Simulation summary

* clean NiSi(010) (Pnma setting, b the shortest axis), surface Ni atom (bonded to 5 Si, and to I of the adsorbate; 0.3 Å above the adsorbate-free surface's top heavy atom) beside intact adsorbed HI, at a coverage of 0.89/nm²: r2SCAN ΔSCF on r2SCAN+rVV10 geometries (remark: its lab check passed, but had no case like this; the thin slab distorts; the surface is metastable, as it has a lower form; its calibration, in a metal, may not carry over; at best metastable, as a reacted form is lower) Ni 2p3/2 core-level binding energy relative to EF (calibrated against one experimental peak) 852.75 eV